Calculated properties

DFT-r2SCAN gives the (001) face of Fe₅Ga₂Si (C2/m, no. 12) a surface energy per unit area of 1.57 J m⁻².